Within GGA-PBEsol, the Al adatom on Al-terminated D513 Cu2Al3(0001) (lowest-energy surface reconstruction found within the (1×1) cell) (remark: the same calculation in r2SCAN missed its lab check on pure metals' adatoms; this form of the face wouldn't be stable in equilibrium) is found to have a migration barrier of 0.80 eV.
A Hf–F defect pair (Hf_Si–F_O) in alpha-quartz SiO2 (charge +1, atom: Hf with 6 O at 1.89 to 2.84 Å, part of the defect) was studied in r2SCAN ΔSCF (remark: such values missed their lab check, which had only other elements; the frozen core may make Hf's shifts 10 to 20% too large), where its core-level Hf 4f binding-energy shift (relative to Hf on Si's site at charge 0) equals 1.59 eV, its initial-state part of the Hf 4f shift (relative to Hf on Si's site at charge 0) equals 1.70 eV and its final-state (screening) part of the Hf 4f shift (relative to Hf on Si's site at charge 0) equals -0.11 eV.
Within r2SCAN+rVV10, the band of the bend of NH bonded to three Al (the lower in wavenumber of 2 such; one mode per cell) at the reacting site before the step N-H* + MoO2Cl2 → N-MoO2Cl* + HCl on AlN(10-10), with one NH2 on each top Al and one H on each top N (0.9 nm² cell) (remark: not checked against measurements) is found to have an infrared intensity (per cell, field normal to the surface) of 0.1 km/mol.
Within r2SCAN+rVV10, the Au(001)/P4mm-KNbO3(001)/Au(001) junction in short circuit (17 cation planes thick, ending in NbO2, fcc Au strained to fit the film, abrupt single-domain model) (remark: not checked against measurements) is found to have a lower principal strain of the electrode to fit the film (positive if tensile) of -3.5 % and a higher principal strain of the electrode to fit the film (positive if tensile) of -3.5 %.
gaseous Ru(allyl)Cl(CO)⁺ (doublet, cation of: (allyl)(carbonyl)chlororuthenium) was studied in ωB97X-D3(BJ), where its Hirshfeld spin population on the Cl atom equals 0.12 and its Hirshfeld spin population on the carbonyl ligand equals 0.00.
the gas-phase reaction TeH(SiMe3) → Te + SiHMe3 was studied in ωB97M-V//PBE0-D3(BJ) (remark: not checked against measurements; spin-orbit coupling is treated only roughly), where its reaction enthalpy at 298 K equals 160.8 kJ/mol, its Gibbs energy of reaction at 298 K and 1 bar equals 129 kJ/mol, its Gibbs energy of reaction at 500 K and 1 bar equals 107 kJ/mol and its Gibbs energy of reaction at 700 K and 1 bar equals 86 kJ/mol.
A Zn atom (bonded to 4 O at 1.92 to 2.22 Å) in In-Ga-Zn oxide (amorphous, 2:3:1 metal atomic ratio) (pristine, quenched model 2) was studied in LAK on r2SCAN geometries (remark: such values missed their lab check; a learned potential made the glass), where its quadrupole coupling C_Q of ⁶⁷Zn equals 33.2 MHz.
Within r²SCAN, La-doped wurtzite AlN with La on 8.33% of cation sites ((0001) thin film under 0% biaxial strain, one quasirandom Al44La4N48 supercell) (remark: the same calculation in r2SCAN+rVV10 missed its lab check) is found to have an optical permittivity perpendicular to c of 4.65 and an optical permittivity along c of 4.80.
the reaction (Cp)* → cyclo[CCHCHCHCH]* + H* on Ru(10-11) was studied in harmonic transition-state theory on optB88-vdW//rev-vdW-DF2 (remark: the same calculation in rev-vdW-DF2 missed its lab check on barriers), where its log10 of the forward rate constant in s⁻¹ (200 °C) equals 7.1, its log10 of the forward rate constant in s⁻¹ (300 °C) equals 8.2, its log10 of the forward rate constant in s⁻¹ (400 °C) equals 8.9 and its log10 of the backward rate constant in s⁻¹ (300 °C, per site at unit coverages) equals 7.8.
Within r2SCAN with a full core hole, an O atom (neighbours Ga at 1.88 Å (which has 4 O), Zn at 1.94 Å (4 O), Zn at 2.14 Å (4 O), Zn at 2.20 Å (4 O)) in In-Ga-Zn oxide (amorphous, 2:1:1 metal atomic ratio) (non-defective cell, melt-quench realization 4, spectrum broadened by 1 eV, photon energies calibrated using the experimental ZnO peak) (remark: not checked against measurements; a learned potential made the glass) is found to have a peak cross-section of the O K-edge absorption (1st of 3 peaks) of 1.14 Mb, a peak cross-section of the O K-edge absorption (2nd of 3 peaks) of 0.69 Mb and a peak cross-section of the O K-edge absorption (3rd of 3 peaks) of 0.41 Mb.
An N atom (bonded to 2 C and Ta; N-C 1.45 Å, N-Ta 2.06 Å; one of 4 alike) of intact adsorbed Ta(NMe2)5 on Si(100)(2×1) with 0.5 ML OH and 0.5 ML H paired on each dimer, with OH confined to one side of the row (surface coverage 0.85 nm⁻²) was studied in r2SCAN ΔSCF on r2SCAN+rVV10 geometries (remark: not checked against measurements), where its core-level N 1s binding-energy shift (relative to N bonded to 2 C and Ta in gaseous Ta(NMe2)5, 1.44, 1.45 and 2.03 Å from its heavy neighbours) equals -0.79 eV, its initial-state part of the N 1s shift (relative to N bonded to 2 C and Ta in gaseous Ta(NMe2)5, 1.44, 1.45 and 2.03 Å from its heavy neighbours) equals 0.29 eV and its final-state (screening) part of the N 1s shift (relative to N bonded to 2 C and Ta in gaseous Ta(NMe2)5, 1.44, 1.45 and 2.03 Å from its heavy neighbours) equals -1.08 eV.
An O atom (neighbours Zn at 1.91 Å (which has 4 O), Zn at 1.93 Å (3 O), In at 2.19 Å (5 O), In at 2.41 Å (6 O); 3.43 Å from the defect) at an O vacancy (charge +2; the missing O was bonded to 2 In and 1 Zn; nearest metals In at 2.0 Å, In at 2.1 Å, Zn at 2.8 Å, Zn at 3.3 Å and Zn at 3.5 Å) in In-Zn-O in the amorphous phase (In:Zn at. ratio 1:1) (broadening of 1 eV, energy axis shifted so the ZnO peak matches experiment) was studied in r2SCAN with a full core hole (remark: such values missed their lab check; a learned potential made the glass), where its onset of the O K-edge absorption (where the cross-section reaches 0.25 Mb) equals 531.65 eV, its centroid of the O K-edge absorption (over 528 to 548 eV) equals 538.35 eV, its peak energy of the O K-edge absorption (1st of 3 peaks) equals 533.8 eV, its peak energy of the O K-edge absorption (2nd of 3 peaks) equals 539.3 eV and its peak energy of the O K-edge absorption (3rd of 3 peaks) equals 544.0 eV.